Calculated properties

CuCa8N2 (C2/m, No. 12)
functional: r2SCAN
remark: metallic, and in good metals electrons carry most of the heat
ratio of bulk modulus to shear modulus: 2.25
longitudinal acoustic velocity: 4.79 km s⁻¹
shear wave velocity: 2.53 km s⁻¹
average elastic wave velocity v_m: 2.83 km s⁻¹
θ_Debye: 277 K
minimum phonon thermal conductivity: 0.59 W/(m·K)

Mn3Fe2 (R-3m)
functional: r2SCAN
number of 3d electrons per manganese atom in filled states: 5.7
band center ε_3d − E_F of occupied Mn states: -2.56 eV
number of 3d electrons per iron atom in filled states: 6.7
band center ε_3d − E_F of occupied Fe states: -2.77 eV

Pd3Zr (P63/mmc, No. 194)
functional: r2SCAN
magnitude of the Pd quadrupole coupling constant: 147 MHz
position of the highest-frequency peak in the palladium NQR spectrum: 44.1 MHz

Co3Hf2Si4 (Cmce, No. 64)
functional: r2SCAN
absorptive part of the interband relative permittivity at 0.5 eV: 53
absorptive part of the interband relative permittivity at 0.75 eV: 34
absorptive part of the interband relative permittivity at 1 eV: 31
absorptive part of the interband relative permittivity at 1.25 eV: 29
absorptive part of the interband relative permittivity at 1.5 eV: 22
absorptive part of the interband relative permittivity at 2 eV: 15

Al2SnCl8 (C2/c)
functional: r²SCAN+rVV10
Al-site V_zz: 1.01 ×10²¹ V/m²
asymmetry parameter η of the Al EFG tensor: 0.41
magnitude of the Al quadrupole coupling constant: 3.58 MHz
position of the highest-frequency peak in the aluminum NQR spectrum: 1.04 MHz
Sn-site V_zz: 2.16 ×10²¹ V/m²
asymmetry parameter η of the Sn EFG tensor: 0.06

Mn2Cr6Ti (C2/m, No. 12)
functional: r2SCAN
highest spin moment in any atom-centred sphere: 3.07 μ_B

Cu2Mg6Sr (P4/mmm, No. 123)
functional: r2SCAN
reflectivity at 450 nm: 80 %
reflectivity at 550 nm: 79 %
reflectivity at 633 nm: 80 %
reflectivity at 650 nm: 80 %

PaLiGeS4 (Imma, No. 74)
functional: r²SCAN shifted to the HSE06 gap
static index of refraction (electronic only): 2.62
electronic contribution to the dielectric constant: 6.89
refractive index at a wavelength of 589 nm: 2.97
Δn(λ → ∞): 0.151
birefringence at 589 nm: 0.167
absorption threshold for vertical transitions at α = 1 μm⁻¹: 2.10 eV